Calculations on Li2PtSb (space group F-43m) with DFT-r2SCAN yield a bulk modulus K of 89 GPa.
Calculations on Heusler Ni₂ZrIn (space group Fm3̄m, no. 225) with DFT-PBE yield a bulk modulus K of 141 GPa.